Calculated properties

crystal; symmetry; case; method; remark; surface energy [J/m2]
Sc4PdZnGa2; R-3m; (11-20) surface, 4.7 Å film; DFT (r2SCAN); -; 1.34
(010)-oriented La5PAs4 surface; Immm, no. 71; slab thickness = 9.1 Å; PET-OMat-S (machine-learned potential); -; 0.56
(001)-oriented MgRuO4 surface; P2_1/c, no. 14; slab thickness = 7.5 Å; MS0; doubtful: it includes the strain energy of another functional's geometry; 1.13
(101)-oriented PtAu4Cu5 surface; P4/mmm, no. 123; slab thickness = 11.0 Å; EAM (force field); -; 1.62
(100)-oriented Pb4CdTe5 surface; C2/m, no. 12; slab thickness = 11.6 Å; HISS; doubtful: it includes the strain energy of another functional's geometry; 0.36
(001)-oriented wolframite-type GaNbO4 surface; -; slab thickness = 12.4 Å; DFT (LDA); doubtful: it includes the strain energy of another functional's geometry; 1.60
(010)-oriented TiCoSi surface; P2_1/m, no. 11; slab thickness = 5.5 Å; hybrid DFT (HSE06); doubtful: it includes the strain energy of another functional's geometry; 2.90
(010)-oriented NbRh surface; P2_1/m, no. 11; slab thickness = 9.1 Å; DFT-PBEsol; -; 2.52